Simulation summary

Formula; Symmetry; Case; Theory; Volume [Å³ per atom]
Ge2Nb2W; P4/mbm; -; PBEsol; 15.9
ordered GaSe0.75S0.25; Cm; Cm order with 50% unlike pairs; r2SCAN+D3(BJ)-ATM; 24.0